Computed values

## Ta3WSi4C8 [I-4m2]
PET-OMAD-S (machine-learned potential) results
remark: without LO-TO splitting
top optical phonon: 749 cm-1

## CoAl [R-3m, #166], -0.5% (0001) biaxial strain
PET-OMat-S (machine-learned potential) results
energy relative to the unstrained cell: 0.582 meV/atom
mean in-plane stress, positive in tension: -1.443 GPa

## Cs2Li3VO4 [Ibam, #72]
PBE+U results
lattice constant a: 5.151 Å
lattice constant b: 10.24 Å
lattice constant c: 12.03 Å

## AlGa2N3 [Cm, #8]
SevenNet-l3i5 (machine-learned potential) results
energy relative to the Cc order: 2.443 meV/atom

## PbSrTi2O6 [P4/mmm, #123]
SevenNet-0 (machine-learned potential) results
energy of formation: -2.76 eV/atom

## LaIn3 [Pm-3m]
PBE results
density of states within about 0.2 eV of the Fermi level: 0.521 states/eV per atom
shear modulus (Hill average): 28.77 GPa
Young's modulus (Hill average): 72.66 GPa
elastic constant C11: 85.13 GPa
elastic constant C12: 34.03 GPa
elastic constant C44: 31.14 GPa

## NaBiZr2O6 [P4/mmm, #123]
HSE06@PBE results
computed smallest direct gap: 3.931 eV

## HfVN2 [P4/mmm], spins ferromagnetic
PBE results
density of states within about 0.4 eV of the Fermi level: 0.658 states/eV per atom
spin polarisation near the Fermi level: 38.42 %

## ZrO2 [P42/nmc], +1% uniaxial strain along [110]
PBE0 results
computed band gap: 6.40 eV
experiment: unstrained ZrO2 (tetragonal, P42/nmc): band gap 5.8 eV

## CdTiN2 [R-3m, #166]
HSEsol results
computed smallest direct gap: 2.201 eV

## Mg4GeSiO8 [P3m1, #156]
PBEsol results
bulk modulus: 118 GPa

## Li7Pb2 [Cmmm, #65], uniaxially strained by -0.75% along [100]
PBE results
density of states within about 0.4 eV of the Fermi level: 0.198 states/eV per atom